compound	system	method	remark	result
Q³ α-cristobalite SiO2(101) surface (4.9 SiOH nm⁻²)	band of the C-C stretch of CH bonded to two C (mixed with the bend of CH bonded to two C; skeletal bend at Si bonded to C and three O; the 3rd highest in wavenumber of 4 such; one mode per cell) at the reacting site after the step O-H* + SiPh(OMe)3 → O-SiPh(OMe)2* + MeOH, cell area 1.6 nm²	DFT-PBEsol	not checked against measurements; the product may have lower forms; rough, from few k-points	I_IR per cell (in-plane, x + y) 1.8 km/mol
Si(001)-2×1 with all other surface sites capped by H	band of the rock of SiH3 bonded to Ge (2 modes per cell) at the reacting site after the step SiH3Cl(g) → SiH3* + Cl* (at neighbouring atoms of two dimers in one row (bare Ge and bare Ge)), cell area 2.4 nm²	rev-vdW-DF2	not checked against measurements; the product may have lower forms	IR intensity per cell with the field normal to the surface 0.9 km/mol